First-principles data

* AgSiF6 in #2: PBE+D3(BJ) average volume per atom 12.5 Å³/atom